Task: estimate the DFT-PBEsol result for a vacancy of S next to interstitial H in 2H-WS2 (P63/mmc) (2H polytype, at the measured lattice, charge +1, C3v symmetry).
Answer: ⟨d(H–W)⟩ over 3 W neighbors of the defect H 2.043 Å